{"compound": "AlGa2Y3N6", "space_group": "Cm", "method": "SevenNet-l3i5+D3(BJ) (machine-learned potential)", "lowest zone-center optical phonon frequency (negative if imaginary) [1/cm]": 85.28}
{"compound": "InGaNAs", "space_group": "I212121", "method": "SevenNet-0 (machine-learned potential)", "lowest zone-center optical phonon frequency (negative if imaginary) [1/cm]": 41.49}
{"compound": "hcp Li", "system": "applied [11-20]–[1-100] shear of +5.4%", "method": "PET-OMat-S (machine-learned potential)", "lowest zone-center optical phonon frequency (negative if imaginary) [1/cm]": 114.5}
{"compound": "ordered AlAs0.5Sb0.5", "space_group": "R3m", "method": "DFT-r2SCAN", "lowest zone-center optical phonon frequency (negative if imaginary) [1/cm]": 61.99}